Calculated properties

crystal  symmetry  system  theory  remark  result
scacchite (manganese chloride)  -  -  mBJ  not the ground state  largest single-site spin moment (m_max) 4.458 Bohr magnetons
TaW4Mo3  Cmmm, #65  -  GGA-PBEsol  -  density of states within about 0.2 eV of the Fermi energy 0.457 states/eV per atom
ZrNbSiGe  Pmmm, #47  -  GGA-PBEsol  -  D_calc 6.974 g cm⁻³; mean NN distance 2.648 Å; cell length a 3.737 Å; b 4.755 Å; c lattice constant 7.634 Å; ⟨d⟩ from the Nb site to its 12 NNs 2.886 Å
Cd2Hg2S3Se  Pmm2, #25  -  DFT-LDA  -  calculated band gap 0.00 eV
LaLuO2S  P3m1  +0.75% biaxial strain in the (0001) plane  GGA-PBE  -  calculated band gap 2.59 eV
InNaO  P4/mmm, #123  +2% biaxial strain in the (001) plane, other dimensions held  GGA-PBE  -  density of states within about 0.2 eV of the Fermi energy 0.217 states/eV per atom; average Fermi velocity 5.681 10⁵ m/s
VSn2S2Se4  Cm, #8  +2.25% biaxial strain in the (001) plane, other dimensions held  DFT-LDA  -  magnetization M 0.09 μB/atom
SbSeS  C2/m  at 0.5 GPa  PBE+D3(BJ)  -  calculated band gap 0.60 eV